First-principles data

near-interface Al vacancy in Al2O3/Al0.25Ga0.75N(0001), 0.8 Å into the Al0.25Ga0.75N from interface 1, the Ga face, (0001), of Al0.25Ga0.75N against Al2O3, at a site bonded to 3 N + 1 O, Fermi level at the VBM of Al0.25Ga0.75N, against fcc Al; HISS (remark: one site in one model; includes a wider rearrangement of the stack; not converged with the cell's size; a hybrid's energy for a metal is a doubtful reference; not checked against measurements); ΔH_f (q = +2) 4.83 eV; ΔH_f (q = +1) 6.87 eV
clean rutile GeO2(110), ordered monolayer of the phosphonic acid C8H19O3P (R-PO(OH)2 → RPO3H* + H*, R = octyl, H* on a surface anion), molecules packed at 2.8 per nm², 1 to a cell; rev-vdW-DF2 (remark: this kind of calculation missed its lab check; sensitive to the slab's thickness; such tilts were far too large); angle between the chain axis and the surface normal 60 °